Relaxed structures from a DFT study of Pt(CH3)2(CO) adsorbed on Pt(111)

They can include metastable forms and reference structures, such as a clean host or a free molecule. Learned potentials proposed many of the starting structures, and made any amorphous part.

A slab (C3H6OPt77), relaxed in rev-vdW-DF2 with the first 38 atoms held:
87
Lattice="12.1874 0 0 -6.0937 10.5546 0 0 0 25" pbc="T T F"
Pt 0 0 6
Pt 4.811 0.555 6
Pt 9.622 1.111 6
Pt 2.245 1.667 6
Pt 7.056 2.222 6
Pt -0.321 2.777 6
Pt 4.49 3.333 6
Pt 9.301 3.889 6
Pt 1.924 4.444 6
Pt 6.735 5 6
Pt -0.641 5.555 6
Pt 4.169 6.111 6
Pt -3.207 6.666 6
Pt 1.604 7.222 6
Pt 6.414 7.777 6
Pt -0.962 8.333 6
Pt 3.849 8.888 6
Pt -3.528 9.444 6
Pt 1.283 9.999 6
Pt 3.207 0.37 8.283
Pt 8.018 0.926 8.283
Pt 0.641 1.481 8.283
Pt 5.452 2.037 8.283
Pt 10.263 2.592 8.283
Pt 2.886 3.148 8.283
Pt 7.697 3.703 8.283
Pt 0.321 4.259 8.283
Pt 5.132 4.814 8.283
Pt -2.245 5.37 8.283
Pt 2.566 5.925 8.283
Pt 7.377 6.481 8.283
Pt 0 7.036 8.283
Pt 4.811 7.592 8.283
Pt -2.566 8.147 8.283
Pt 2.245 8.703 8.283
Pt -5.132 9.258 8.283
Pt -0.321 9.814 8.283
Pt 4.49 10.369 8.283
Pt 1.604 0.168 10.545
Pt 6.433 0.726 10.536
Pt 3.863 1.836 10.532
Pt 8.667 2.389 10.537
Pt 1.292 2.945 10.542
Pt 6.107 3.502 10.539
Pt -1.277 4.058 10.538
Pt 3.539 4.619 10.536
Pt 8.348 5.171 10.54
Pt 0.978 5.725 10.533
Pt 5.782 6.281 10.539
Pt -1.593 6.838 10.537
Pt -4.162 7.951 10.535
Pt 0.658 8.504 10.54
Pt -1.909 9.616 10.536
Pt 11.222 1.284 10.552
Pt 3.233 7.42 10.594
Pt 5.443 9.06 10.592
Pt 2.91 10.165 10.59
Pt 0.129 0.009 12.814
Pt 4.838 0.54 12.837
Pt 2.311 1.663 12.838
Pt 7.079 2.206 12.842
Pt -0.288 2.775 12.832
Pt 4.524 3.301 12.835
Pt 9.322 3.87 12.838
Pt 1.952 4.419 12.837
Pt 6.764 4.97 12.838
Pt -0.628 5.527 12.832
Pt 4.204 6.043 12.834
Pt -3.172 6.634 12.837
Pt 1.586 7.164 12.823
Pt 6.476 7.727 12.825
Pt -0.941 8.306 12.834
Pt -3.466 9.407 12.837
Pt 1.268 9.987 12.829
Pt 9.617 1.136 12.876
Pt 3.846 8.805 13.017
C 3.594 8.885 14.964
Pt 4.799 10.521 15.022
H -0.205 2.12 15.918
O 3.029 8.361 15.851
H 6.334 8.582 15.879
H 10.2 2.152 16.213
C 11.117 1.554 16.303
C 6.053 9.528 16.361
H -5.25 10.148 16.548
H 11.303 1.243 17.337
H 5.499 9.344 17.291

A slab (C3H6OPt77), relaxed in rev-vdW-DF2 with the first 38 atoms held:
87
Lattice="12.1874 0 0 -6.0937 10.5546 0 0 0 25" pbc="T T F"
Pt 0 0 6
Pt 4.811 0.555 6
Pt 9.622 1.111 6
Pt 2.245 1.667 6
Pt 7.056 2.222 6
Pt -0.321 2.777 6
Pt 4.49 3.333 6
Pt 9.301 3.889 6
Pt 1.924 4.444 6
Pt 6.735 5 6
Pt -0.641 5.555 6
Pt 4.169 6.111 6
Pt -3.207 6.666 6
Pt 1.604 7.222 6
Pt 6.414 7.777 6
Pt -0.962 8.333 6
Pt 3.849 8.888 6
Pt -3.528 9.444 6
Pt 1.283 9.999 6
Pt 3.207 0.37 8.283
Pt 8.018 0.926 8.283
Pt 0.641 1.481 8.283
Pt 5.452 2.037 8.283
Pt 10.263 2.592 8.283
Pt 2.886 3.148 8.283
Pt 7.697 3.703 8.283
Pt 0.321 4.259 8.283
Pt 5.132 4.814 8.283
Pt -2.245 5.37 8.283
Pt 2.566 5.925 8.283
Pt 7.377 6.481 8.283
Pt 0 7.036 8.283
Pt 4.811 7.592 8.283
Pt -2.566 8.147 8.283
Pt 2.245 8.703 8.283
Pt -5.132 9.258 8.283
Pt -0.321 9.814 8.283
Pt 4.49 10.369 8.283
Pt 1.603 0.175 10.535
Pt 6.418 0.731 10.541
Pt 3.848 1.842 10.539
Pt 1.276 2.951 10.545
Pt 6.097 3.505 10.532
Pt -1.285 4.065 10.545
Pt 3.523 4.619 10.537
Pt 8.336 5.167 10.533
Pt 0.959 5.732 10.543
Pt 5.768 6.281 10.538
Pt -1.605 6.841 10.539
Pt 3.206 7.404 10.534
Pt -4.17 7.948 10.54
Pt 0.649 8.514 10.535
Pt 5.457 9.066 10.543
Pt -1.921 9.62 10.536
Pt 11.217 1.297 10.59
Pt 8.676 2.379 10.588
Pt 2.905 10.202 10.591
Pt 4.806 0.547 12.836
Pt 2.255 1.664 12.834
Pt 7.009 2.231 12.825
Pt 4.477 3.332 12.835
Pt 9.294 3.926 12.827
Pt 1.934 4.445 12.841
Pt 6.731 4.987 12.836
Pt -0.641 5.564 12.845
Pt 4.167 6.088 12.837
Pt -3.206 6.663 12.837
Pt 1.601 7.215 12.836
Pt 6.42 7.733 12.836
Pt -0.966 8.322 12.833
Pt 3.846 8.835 12.831
Pt -3.501 9.42 12.832
Pt 1.258 9.971 12.831
Pt -6.043 10.481 12.81
Pt -0.292 2.837 12.87
Pt 9.572 1.104 13.025
Pt -0.631 1.17 15.043
C 9.545 1.353 14.976
O 8.796 1.566 15.857
H 4.688 9.397 15.936
H 1.704 1.623 16.01
H 0.634 3.052 16.28
C 0.718 1.961 16.372
C 5.307 10.168 16.416
H 6.312 9.783 16.628
H 4.828 10.539 17.331
H 0.557 1.623 17.402

A slab (C3H6OPt77), relaxed in rev-vdW-DF2 with the first 38 atoms held:
87
Lattice="12.1874 0 0 -6.0937 10.5546 0 0 0 25" pbc="T T F"
Pt 0 0 6
Pt 4.811 0.555 6
Pt 9.622 1.111 6
Pt 2.245 1.667 6
Pt 7.056 2.222 6
Pt -0.321 2.777 6
Pt 4.49 3.333 6
Pt 9.301 3.889 6
Pt 1.924 4.444 6
Pt 6.735 5 6
Pt -0.641 5.555 6
Pt 4.169 6.111 6
Pt -3.207 6.666 6
Pt 1.604 7.222 6
Pt 6.414 7.777 6
Pt -0.962 8.333 6
Pt 3.849 8.888 6
Pt -3.528 9.444 6
Pt 1.283 9.999 6
Pt 3.207 0.37 8.283
Pt 8.018 0.926 8.283
Pt 0.641 1.481 8.283
Pt 5.452 2.037 8.283
Pt 10.263 2.592 8.283
Pt 2.886 3.148 8.283
Pt 7.697 3.703 8.283
Pt 0.321 4.259 8.283
Pt 5.132 4.814 8.283
Pt -2.245 5.37 8.283
Pt 2.566 5.925 8.283
Pt 7.377 6.481 8.283
Pt 0 7.036 8.283
Pt 4.811 7.592 8.283
Pt -2.566 8.147 8.283
Pt 2.245 8.703 8.283
Pt -5.132 9.258 8.283
Pt -0.321 9.814 8.283
Pt 4.49 10.369 8.283
Pt 1.609 0.196 10.54
Pt 6.42 0.749 10.54
Pt 11.229 1.308 10.539
Pt 3.854 1.863 10.536
Pt 8.662 2.42 10.54
Pt 1.296 2.973 10.535
Pt -1.272 4.087 10.535
Pt 8.336 5.197 10.544
Pt 0.978 5.749 10.541
Pt -1.591 6.862 10.536
Pt -4.165 7.97 10.535
Pt 0.659 8.526 10.532
Pt 5.457 9.085 10.54
Pt -1.916 9.64 10.536
Pt 2.893 10.188 10.535
Pt 6.09 3.524 10.552
Pt 3.549 4.646 10.588
Pt 5.762 6.303 10.59
Pt 3.236 7.391 10.597
Pt 0.024 0.044 12.838
Pt 4.829 0.586 12.836
Pt 9.643 1.153 12.837
Pt 2.259 1.697 12.838
Pt 7.086 2.237 12.835
Pt -0.305 2.807 12.833
Pt 9.36 3.911 12.837
Pt 1.91 4.457 12.827
Pt 6.86 5.027 12.818
Pt -0.621 5.595 12.838
Pt -3.158 6.719 12.836
Pt 1.572 7.283 12.828
Pt 6.459 7.847 12.823
Pt -0.951 8.381 12.834
Pt 3.863 8.972 12.837
Pt -3.499 9.484 12.834
Pt 1.302 10.038 12.839
Pt 4.491 3.313 12.873
Pt 4.148 6.2 13.018
Pt 5.456 4.727 15.025
C 3.935 6.067 14.967
H 6.927 2.82 15.934
O 3.275 6.465 15.854
H 6.564 6.933 15.891
H 5.182 2.458 16.229
C 5.972 3.217 16.317
C 6.479 5.948 16.371
H 7.471 5.52 16.559
H 6.095 3.561 17.349
H 5.898 6.015 17.3

A slab (C3H6OPt77), relaxed in rev-vdW-DF2 with the first 38 atoms held:
87
Lattice="12.1874 0 0 -6.0937 10.5546 0 0 0 25" pbc="T T F"
Pt 0 0 6
Pt 4.811 0.555 6
Pt 9.622 1.111 6
Pt 2.245 1.667 6
Pt 7.056 2.222 6
Pt -0.321 2.777 6
Pt 4.49 3.333 6
Pt 9.301 3.889 6
Pt 1.924 4.444 6
Pt 6.735 5 6
Pt -0.641 5.555 6
Pt 4.169 6.111 6
Pt -3.207 6.666 6
Pt 1.604 7.222 6
Pt 6.414 7.777 6
Pt -0.962 8.333 6
Pt 3.849 8.888 6
Pt -3.528 9.444 6
Pt 1.283 9.999 6
Pt 3.207 0.37 8.283
Pt 8.018 0.926 8.283
Pt 0.641 1.481 8.283
Pt 5.452 2.037 8.283
Pt 10.263 2.592 8.283
Pt 2.886 3.148 8.283
Pt 7.697 3.703 8.283
Pt 0.321 4.259 8.283
Pt 5.132 4.814 8.283
Pt -2.245 5.37 8.283
Pt 2.566 5.925 8.283
Pt 7.377 6.481 8.283
Pt 0 7.036 8.283
Pt 4.811 7.592 8.283
Pt -2.566 8.147 8.283
Pt 2.245 8.703 8.283
Pt -5.132 9.258 8.283
Pt -0.321 9.814 8.283
Pt 4.49 10.369 8.283
Pt 1.61 0.179 10.537
Pt 6.418 0.741 10.545
Pt 11.23 1.296 10.541
Pt 3.854 1.848 10.541
Pt 8.665 2.41 10.541
Pt 1.285 2.961 10.543
Pt 6.099 3.521 10.543
Pt -1.278 4.078 10.55
Pt 3.527 4.628 10.541
Pt 5.777 6.294 10.542
Pt 3.207 7.406 10.537
Pt 5.458 9.07 10.54
Pt 2.887 10.183 10.541
Pt 8.348 5.188 10.55
Pt 0.958 5.739 10.552
Pt -1.599 6.851 10.569
Pt -4.16 7.953 10.553
Pt 0.634 8.517 10.559
Pt -1.914 9.62 10.558
Pt 0.006 0.011 12.836
Pt 4.817 0.574 12.844
Pt 9.632 1.117 12.835
Pt 2.255 1.68 12.835
Pt 7.064 2.232 12.836
Pt -0.311 2.782 12.841
Pt 4.5 3.345 12.834
Pt 9.307 3.887 12.835
Pt 1.942 4.451 12.841
Pt 6.742 5.008 12.841
Pt 4.183 6.119 12.835
Pt 1.632 7.233 12.827
Pt 6.417 7.791 12.84
Pt 3.862 8.902 12.835
Pt -3.531 9.469 12.828
Pt 1.298 10.013 12.843
Pt -0.608 5.536 12.884
Pt -3.23 6.672 12.884
Pt -0.942 8.374 12.912
Pt -1.554 6.943 14.983
H 0.49 8.382 15.841
H -2.005 9.408 15.825
H 0.915 6.622 15.856
H -3.534 8.44 15.879
C 0.171 7.377 16.138
C -2.469 8.467 16.14
C -2.104 5.614 16.174
O -2.44 4.794 16.905
H -0.061 7.333 17.208
H -2.313 8.285 17.208

A slab (C3H6OPt77), relaxed in rev-vdW-DF2 with the first 38 atoms held:
87
Lattice="12.1874 0 0 -6.0937 10.5546 0 0 0 25" pbc="T T F"
Pt 0 0 6
Pt 4.811 0.555 6
Pt 9.622 1.111 6
Pt 2.245 1.667 6
Pt 7.056 2.222 6
Pt -0.321 2.777 6
Pt 4.49 3.333 6
Pt 9.301 3.889 6
Pt 1.924 4.444 6
Pt 6.735 5 6
Pt -0.641 5.555 6
Pt 4.169 6.111 6
Pt -3.207 6.666 6
Pt 1.604 7.222 6
Pt 6.414 7.777 6
Pt -0.962 8.333 6
Pt 3.849 8.888 6
Pt -3.528 9.444 6
Pt 1.283 9.999 6
Pt 3.207 0.37 8.283
Pt 8.018 0.926 8.283
Pt 0.641 1.481 8.283
Pt 5.452 2.037 8.283
Pt 10.263 2.592 8.283
Pt 2.886 3.148 8.283
Pt 7.697 3.703 8.283
Pt 0.321 4.259 8.283
Pt 5.132 4.814 8.283
Pt -2.245 5.37 8.283
Pt 2.566 5.925 8.283
Pt 7.377 6.481 8.283
Pt 0 7.036 8.283
Pt 4.811 7.592 8.283
Pt -2.566 8.147 8.283
Pt 2.245 8.703 8.283
Pt -5.132 9.258 8.283
Pt -0.321 9.814 8.283
Pt 4.49 10.369 8.283
Pt 1.614 0.182 10.547
Pt 11.236 1.292 10.539
Pt 8.663 2.399 10.536
Pt 1.299 2.957 10.533
Pt 6.104 3.516 10.54
Pt -1.274 4.068 10.533
Pt 3.538 4.625 10.533
Pt 8.35 5.182 10.539
Pt 0.974 5.735 10.541
Pt 5.785 6.296 10.54
Pt -1.591 6.849 10.537
Pt 3.219 7.408 10.536
Pt -4.153 7.965 10.544
Pt 0.648 8.513 10.542
Pt 5.464 9.074 10.542
Pt 2.89 10.185 10.533
Pt 6.395 0.733 10.591
Pt 3.872 1.831 10.589
Pt -1.919 9.64 10.587
Pt 0.006 0.015 12.845
Pt 9.647 1.118 12.838
Pt 2.223 1.693 12.828
Pt 7.105 2.253 12.829
Pt -0.31 2.787 12.834
Pt 4.509 3.393 12.824
Pt 9.332 3.895 12.833
Pt 1.95 4.45 12.838
Pt 6.761 5.014 12.836
Pt -0.613 5.528 12.834
Pt 4.194 6.133 12.835
Pt -3.196 6.663 12.834
Pt 1.654 7.213 12.834
Pt 6.425 7.782 12.84
Pt -0.897 8.269 12.807
Pt 3.879 8.895 12.838
Pt 1.345 10 12.829
Pt -3.573 9.438 12.872
Pt 4.842 0.615 13.024
C 4.62 0.714 14.975
Pt -1.872 9.285 15.042
O 4.632 1.489 15.859
H 0.579 9.39 15.937
H -2.943 7.147 15.976
H -4.022 8.563 16.278
C -2.996 8.181 16.358
C -0.329 8.99 16.408
H -0.227 7.915 16.599
H -0.56 9.532 17.334
H -2.621 8.223 17.386
